DFT results

* rhombohedral TlUF6 [R-3]: PBEsol volume per atom 18 Å^3/atom
* orthorhombic Sb4N6Se [Pnnm], at p = 2 GPa: LDA volume per atom 15 Å^3/atom